{"formula": "YSc3InN5 (yttrium scandium indium nitride)", "sg": "R3m, rhombohedral", "xc": "DFT-PBEsol", "cell volume per atom [Å³ per atom]": 12.0}
{"formula": "InLi2F3 (indium lithium fluoride)", "sg": "Immm, orthorhombic", "case": "pressurized to 4.5 GPa", "xc": "DFT-PBE", "cell volume per atom [Å³ per atom]": 12.0}